DFT results

Compound  Space group  Method  Remark  Energy of formation [eV per atom]
BaSrLiRuO6  F-43m  HSE  -  -1.75
Ba3B2Cr3O12  P-62m  PBE+U  -  -2.64
YSeS  Cm  SCAN+rVV10  doubtful: it includes the strain energy of another functional's geometry  -1.92
ZrMoS2Te2  P3m1  PET-OMat-S (machine-learned potential)  doubtful: it includes the strain energy of another functional's geometry  -0.74
TlNa2AgO2  I4/mmm  GGA-PBEsol  -  -0.82
Cs2SnClBr5  I4mm  PET-MAD-S 1.6 (machine-learned potential)  -  -1.61
Zn4Pd6SnPb  C2/m  r²SCAN  -  -0.44
AgC2N3  Cmcm  r2SCAN+D3(BJ)  -  0.36
TiFe5  F-43m  GGA-PBEsol  -  -0.13
GeSSe  P2  rev-vdW-DF2  doubtful: it relaxed to a cell whose proportions differ from the given one's by over 8%  -0.27
BaZrPb2O6  P4mm  revTPSS  doubtful: it includes the strain energy of another functional's geometry  -2.12
HfSbO4  C2/m  MACE-MPA-0 (machine-learned potential)  doubtful: it includes the strain energy of another functional's geometry  -2.25